Calculations on tripotassium arsenide (K₃As) (#194) with G0W0 from r2SCAN (with r2SCAN's spin-orbit coupling added) yield a computed least direct gap by G0W0 with spin-orbit coupling of 0.98 eV and a computed excess of the least direct gap over the band gap by G0W0 with spin-orbit coupling of 0.02 eV.